DFT results

r2SCAN-L run on Fe1 S6 Ti3 (P-31c), neutral titanium self-interstitial (Ti_i), cell size N_atoms = 40 (remark: doubtful) finished: density of states within about 0.4 eV of the Fermi energy = 0.597 states/eV per atom, electron spin polarization in an energy window around E_F = -45.49 %, total magnetization of the cell = 11.2 μB, largest on-site spin moment = 3.180 μB
DFT-HSE06 run on Ag1 F4 Mg1 (P21/c), neutral magnesium vacancy defect (v_Mg), cell size N_atoms = 24 (remark: doubtful: the average over energy may be far from the value at the Fermi level itself, and can even change the other way) finished: density of states within about 0.4 eV of the Fermi energy = 0.105 states/eV per atom
DFT-r2SCAN run on C5 N1 Zr8 (Immm) finished: density of states within about 0.4 eV of the Fermi energy = 0.353 states/eV per atom, mixing energy relative to Zr4N3 and Zr4C3 in the Cmmm structure = -13.24 meV/atom
DFT-PBEsol run on Ca3MgLa2Pt4 (C222) finished: density of states within about 0.4 eV of the Fermi energy = 0.581 states/eV per atom, highest Gamma-point phonon wavenumber of the calculated cell = 310.2 1/cm, mixing energy relative to Mg2LaPt2 and Ca2LaPt2 in the I4/mmm structure = 3.971 meV/atom
DFT-HSE06 run on Nb2F5 (Im-3m), neutral Nb vacancy, 42-atom cell (remark: doubtful: the average over energy may be far from the value at the Fermi level itself, and can even change the other way) finished: density of states within about 0.4 eV of the Fermi energy = 0.199 states/eV per atom
rev-vdW-DF2 run on Sr2Cu (Pnma) finished: density of states within about 0.4 eV of the Fermi energy = 0.814 states/eV per atom
DFT-r2SCAN run on Mg2 Mo1 Pd9 (P4/mmm) finished: density of states within about 0.4 eV of the Fermi energy = 0.727 states/eV per atom
DFT-r2SCAN run on C1 Ru2 Y1 Zn2 (P4/mmm) finished: density of states within about 0.4 eV of the Fermi energy = 0.447 states/eV per atom
DFT-PBEsol run on Mn2 Pd5 Sb1 (Pbam), neutral palladium vacancy defect (v_Pd) (site 2 of 3), cell size N_atoms = 32 finished: density of states within about 0.4 eV of the Fermi energy = 0.437 states/eV per atom, electron spin polarization in an energy window around E_F = 1.33 %, total magnetization of the cell = 0.109 μB, largest on-site spin moment = 4.149 μB
DFT-PBEsol run on In (I4/mmm) finished: density of states within about 0.4 eV of the Fermi energy = 0.453 states/eV per atom
vdW-DF2 run on Ru2CoAl3 (P-3m1), Ag substituting for Ru, 1 in 12 finished: density of states within about 0.4 eV of the Fermi energy = 0.579 states/eV per atom
r2SCAN+SOC run on Nb5WC2N4 (P3m1), B substituting for N (site 4 of 4), 1 in 16 finished: density of states within about 0.4 eV of the Fermi energy = 0.338 states/eV per atom
DFT-PBEsol run on Ir1 Rh2 S8 (P-1) finished: density of states within about 0.4 eV of the Fermi energy = 0.393 states/eV per atom, mixing energy relative to Ir3S8 and Rh3S8 in the R-3 structure = 1.790 meV/atom
DFT-HSE06 run on Ir1 Nb1 (P4/mmm), tungsten substitutional on niobium (W_Nb), x_W = 4.17% finished: density of states within about 0.4 eV of the Fermi energy = 0.430 states/eV per atom
DFT-HSE06 run on Ca4CoNi3O4 (Fmmm) finished: density of states within about 0.4 eV of the Fermi energy = 0.055 states/eV per atom, electron spin polarization in an energy window around E_F = -66.34 %, largest on-site spin moment = 1.181 μB
r2SCAN+D3(BJ)-ATM run on HfTaVC2 (R3m), neutral Ta-on-Hf antisite, 35-atom cell finished: density of states within about 0.4 eV of the Fermi energy = 0.346 states/eV per atom
OFR2 run on Cu3 S4 Sb1 (P-43m), arsenic substitutional on sulfur (As_S), x_As = 6.25% finished: density of states within about 0.4 eV of the Fermi energy = 0.400 states/eV per atom
DFT-PBEsol run on Mg1 Pd1 Pt1 Zr1 (F-43m), zinc substitutional on magnesium (Zn_Mg), site fraction 1/8 finished: density of states within about 0.4 eV of the Fermi energy = 0.601 states/eV per atom
DFT-PBEsol run on Ag1 Cu1 O4 Ru1 (Imma), neutral silver vacancy defect (v_Ag), cell size N_atoms = 28 finished: density of states within about 0.4 eV of the Fermi energy = 0.592 states/eV per atom, total magnetization of the cell = 0.001 μB, largest on-site spin moment = 0.001 μB, electron spin polarization in an energy window around E_F = -0.03 %
BLYP run on Ti3PtO (I4/mcm), neutral Ti vacancy (14-fold site), 40-atom cell finished: density of states within about 0.4 eV of the Fermi energy = 0.910 states/eV per atom
r2SCAN+SOC run on Sc3HfSn2C2 (P3m1), neutral C vacancy (next to 3 Hf and 3 Sc), 32-atom cell finished: density of states within about 0.4 eV of the Fermi energy = 0.384 states/eV per atom
r2SCAN+SOC run on Hg1 Sn1 Sr1 (Cmc21) finished: density of states within about 0.4 eV of the Fermi energy = 0.173 states/eV per atom
HSE12s run on MnIrCoSi (Imm2) finished: density of states within about 0.4 eV of the Fermi energy = 0.269 states/eV per atom, electron spin polarization in an energy window around E_F = 16.30 %, largest on-site spin moment = 4.026 μB
rVV10 run on Te4 Ti1 Zr1 (P2/m), iron substitutional on titanium (Fe_Ti), site fraction 1/4 finished: density of states within about 0.4 eV of the Fermi energy = 0.551 states/eV per atom, electron spin polarization in an energy window around E_F = -12.22 %, total magnetization of the cell = 1.453 μB, largest on-site spin moment = 1.793 μB